Computed values

2-atom iridium cluster adsorbed on the (2×1)-reconstructed Si(100) surface passivated by one OH and one H per dimer, with all OH aligned on one side of the row, lowest energy found, reactions with the surface allowed | r2SCAN+rVV10 (remark: this method missed its lab check; an atom lies within the surface; it reacts with the surface, and a lower structure may well be missing) | binding energy per atom against isolated adatoms (positive if bound): 0.22 eV | energy per atom relative to the bulk metal: 1.19 eV | binding energy per atom against free atoms (positive if bound): 6.39 eV
Cu 4-atom cluster supported on TiN(111) with a complete O layer occupying the next layer of N sites, most stable configuration found, no reaction with the surface | r2SCAN+rVV10 (remark: this method missed its lab check; an idealized termination) | binding energy per atom against isolated adatoms (positive if bound): 0.63 eV | energy to detach one atom as an isolated adatom: 1.03 eV | energy per atom relative to the bulk metal: 1.51 eV | binding energy per atom against free atoms (positive if bound): 2.63 eV | energy to split into adsorbed clusters of 2 and 2 atoms: 2.46 eV